Task: estimate the PET-OMat-S (machine-learned potential) result for intermetallic VPt4 (C2/m).
Answer: B_0 235 GPa

Task: estimate the PET-OMat-S (machine-learned potential) result for intermetallic BaCuZn2 (Cmcm).
Answer: B_0 41 GPa

Q: What does PBEsol+D3(BJ) give for LuOH (F-43m)?
A: The B_0 is 151 GPa.

Q: What does PET-OMat-S (machine-learned potential) give for VRuNiSi3 (vanadium ruthenium nickel silicide) (R3m)?
A: The B_0 is 171 GPa.

Q: What does r2SCAN+rVV10 give for Sn2SiSSe5 (P3m1) (on the lattice of Sn2GeSSe5)?
A: The B_0 is 31 GPa.

Task: estimate the DFT-r2SCAN result for YGaF6 (yttrium gallium fluoride) (Fm-3m).
Answer: B_0 99 GPa

Q: What does MACE-MPA-0 (machine-learned potential) give for ordered In0.625Ga0.375As (C2/m)?
A: The B_0 is 67 GPa.

Task: estimate the DFT-r2SCAN result for MnSi (manganese silicide) (P2_13) (constrained to the WSi lattice).
Answer: B_0 26 GPa

Q: What does DFT-HSE06 give for La4PTe2Se (P2/m)?
A: The B_0 is 65 GPa.

Task: estimate the DFT-PBEsol result for intermetallic CaNi2Pd2In6 (Amm2).
Answer: B_0 95 GPa

Q: What does DFT-r2SCAN give for Mg2ScTiIr2Zn2 (P-4m2)?
A: The B_0 is 127 GPa.

Task: estimate the PET-OMat-S (machine-learned potential) result for intermetallic Zr3Co2Sn3 (P-62m).
Answer: B_0 109 GPa

Q: What does SevenNet-l3i5 (machine-learned potential) give for In3LiP2Te2 (P-4m2)?
A: The B_0 is 32 GPa.

Q: What does DFT-r2SCAN give for PtAgO2 (P2/m)?
A: The B_0 is 141 GPa.

Q: What does DFT-r2SCAN give for intermetallic TaPd (R-3m)?
A: The B_0 is 206 GPa.

Q: What does DFT-r2SCAN give for Ba3PtPd8 (R-3m) (on the lattice of Ca3PtPd8)?
A: The B_0 is 166 GPa.